Crystal; Space group; Method; Elastic modulus C44 [GPa]; Hill-averaged Poisson ratio; Speed of sound (longitudinal, polycrystalline) [km/s]; Transverse acoustic velocity vT in polycrystalline form [km/s]; ΘD (elastic) [K]
FeGaGe; #216; PBEsol; 47.12; 0.364; 5.093; 2.352; 322.9
SrPtGe2; #166; MACE-MPA-0 (machine-learned potential); 32.33; 0.343; 3.531; 1.726; 205.1